Computed values

formula  system  functional  remark  result
Si-for-C substitution in the near-interface region of the SiO2/4H-SiC(1-100) stack  site in the amorphous SiO2 film, 0.2 Å off interface 2, bonds to 1 oxygen and 3 silicon  HSE06  one site in one model  integrated spin density in charge state +2 0.00 Bohr magnetons; d(Si–O), shortest bond of the Si atom, q = +2 1.613 Å; intrinsic atomic orbital charge, Si atom, q = +2 0.80 e
near-interface Si vacancy with added H at Si4O5N2 on Si(001)  depth in Si = 1.0 Å, relative to interface 1  HSE06  one site in one model; the passivant doesn't stay bonded at the defect; the defect moves or rebonds away from this site  integrated spin density in charge state +1 0.00 Bohr magnetons; d(H–Si), shortest bond of the H atom, q = +1 1.458 Å; intrinsic atomic orbital charge, H atom, q = +1 -0.18 e
interstitial O atom in the vicinity of the a-Hf0.5Zr0.5O2/a-SiO2 interface  5.8 Å inside a-Hf0.5Zr0.5O2 from interface 2, coordinated by 2 O (q = +2) or by 1 Hf and 2 Zr (q = -2)  HSE06  one site in one model; its depth differs with its charge  integrated spin density in charge state +2 0.00 Bohr magnetons; O–O bond length, the shortest bond of the O atom, in charge state +2 1.386 Å; intrinsic atomic orbital charge, O atom, q = +2 -0.01 e
an N vacancy with added S near the interface of SiO2 on the polar faces of GaN  1.3 Å into the GaN from interface 1, the Ga face, (0001), of GaN against SiO2  HSE06  one site in one model  integrated spin density in charge state -1 0.00 Bohr magnetons; d(S–Ga), shortest bond of the S atom, q = -1 2.245 Å; intrinsic atomic orbital charge, S atom, q = -1 -0.15 e
Si on Hf's site near the interface of monoclinic HfO2(001) on amorphous SiO2  depth 3.9 Å into m-HfO2 measured from interface 1, 7 O neighbours  HSE06  one site in one model  integrated spin density in charge state 0 0.00 Bohr magnetons; d(Si–O), shortest bond of the Si atom, q = 0 1.608 Å; intrinsic atomic orbital charge, Si atom, q = 0 1.71 e
interstitial O atom near the interface of a SiO2 layer on Si(110)  0.3 Å into the amorphous SiO2 from interface 1, bonded to 2 Si at charge 0  HSE06  one site in one model; the defect moves or rebonds away from this site  integrated spin density in charge state 0 0.00 Bohr magnetons; d(O–Si), shortest bond of the O atom, q = 0 1.599 Å; intrinsic atomic orbital charge, O atom, q = 0 -0.92 e